Computed values

Crystal & System & Method & Remark & Result \\
\hline
Si(100)-(2×1):H,NH2 with one of each on every dimer and all NH2 along the same edge of the row & surface N atom (bonded to 2 H and Si, and to Si of the adsorbate; donating an H bond to N; 0.1 Å below the adsorbate-free surface's top heavy atom) beside intact adsorbed SiHCl3, coverage 0.85 per nm² & PBEsol ΔSCF on r2SCAN+rVV10 geometries & its lab check passed, but had no case like this & core-level N 1s binding energy (from the vacuum level of the adsorbate-free surface, calibrated to one measured line) 403.26 eV \\
wurtzite zinc oxide & Cu_Zn-H_i associate, in its lowest form at each charge & HSE06 hybrid DFT & not checked against measurements & transition level above the valence band top at a hydrostatic volume change of -1.5% (+1/0) 1.703 eV; transition level above the valence band top at a hydrostatic volume change of +1.5% (+1/0) 1.737 eV; transition level above the valence band top at +2% biaxial strain in the (001) plane (+1/0) 1.819 eV; transition level above the valence band top at -1% strain under uniaxial stress along [100] in the most favourable orientation (+1/0) 1.687 eV; transition level above the valence band top at +1% strain under uniaxial stress along [100] in the most favourable orientation (+1/0) 1.716 eV \\
OH-terminated amorphous HfO2 (6.7 OH nm⁻²) & dimethylbis(methylcyclopentadienyl)hafnium adsorbed on a full inhibitor layer of bis(dimethylamino)dimethylsilane (bound by SiMe2(NMe2)2 + H* → SiC4H12N* + C2H7N; 1.7 per nm²), 1.19 nm² cell, gas at 10 Pa & transition-state theory on ωB97M-V//r2SCAN+rVV10 & not checked against measurements; crowded by its periodic images; one patch of a glass that a learned potential made; with estimated vibrations & log10 of the equilibrium fractional coverage by the intact molecule, ignoring reactions (250 °C) -7.5 \\
ZnEt2 adsorbed on TiN(111), with a full layer of O in the places of the next N, and H on one O in three & coverage 0.62 per nm², intact & r2SCAN+rVV10 & an idealized termination & shortest bond from adsorbate Zn to surface O 2.25 Å; largest change in Zn-C bond length on adsorption 0.046 Å \\